First-principles data

unmodified molybdenum (110), ordered monolayer of the carboxylic acid C5H10O2 (R-COOH → RCOO* + ½ H2, R = butyl), 4.77 × 10¹⁴ molecules/cm², 1 per cell | r2SCAN+rVV10 on rev-vdW-DF2 geometries (remark: not checked against measurements) | work function of the bare surface 4.76 eV
unmodified copper (111), ordered monolayer of the thiol C6HF5S (R-SH → RS* + ½ H2, R = pentafluorophenyl), 2.6 × 10¹⁴ molecules/cm², 1 per cell | BEEF-vdW on rev-vdW-DF2 geometries (remark: not checked against measurements) | work function of the bare surface 4.99 eV
unmodified ruthenium (0001), ordered monolayer of the amine C12H27N (R-NH2 → RNH2*, R = dodecyl), 4.54 × 10¹⁴ molecules/cm², 2 per cell | optB88-vdW on rev-vdW-DF2 geometries (remark: not checked against measurements; noisy by about 0.05 eV) | work function of the bare surface 5.32 eV
unmodified silver (111), ordered monolayer of the thiol C2H6S (R-SH → RS* + ½ H2, R = ethyl), 5.56 × 10¹⁴ molecules/cm², 2 per cell | r2SCAN+rVV10 on rev-vdW-DF2 geometries (remark: not checked against measurements) | work function of the bare surface 4.53 eV
bare W(110), ordered monolayer of the thiol C8H18S (R-SH → RS* + ½ H2, R = octyl), 3.54 molecules per nm², 1 per cell | optB88-vdW on rev-vdW-DF2 geometries (remark: not checked against measurements; noisy by about 0.05 eV) | work function of the bare surface 5.06 eV
bare Ta(110), ordered monolayer of the carboxylic acid C13H26O2 (R-COOH → RCOO* + ½ H2, R = dodecyl), 4.35 molecules per nm², 1 per cell | BEEF-vdW on rev-vdW-DF2 geometries (remark: not checked against measurements) | work function of the bare surface 5.01 eV
unmodified iridium (111), ordered monolayer of the thiol C18H38S (R-SH → RS* + ½ H2, R = octadecyl), 4.49 × 10¹⁴ molecules/cm², 2 per cell | optB88-vdW on rev-vdW-DF2 geometries (remark: not checked against measurements; noisy by about 0.05 eV) | work function of the bare surface 5.77 eV
unmodified gold (111), ordered monolayer of the thiol C6HF5S (R-SH → RS* + ½ H2, R = pentafluorophenyl), 2.75 × 10¹⁴ molecules/cm², 1 per cell | rev-vdW-DF2 (remark: not checked against measurements; without the herringbone reconstruction) | work function of the bare surface 5.48 eV